First-principles data

According to rVV10, a neutral Ti antisite on the vanadium site in Hf2TiV2S10 (P-3m1) (45-atom supercell, elemental reference states) has an E_form of -1.52 eV.

According to SOGGA, a neutral B-on-P antisite (site 1 of 7) in Ga4Al2BP7 (R3m) (56-atom cell, from the pure elements) (remark: doubtful) has an E_form of 2.42 eV.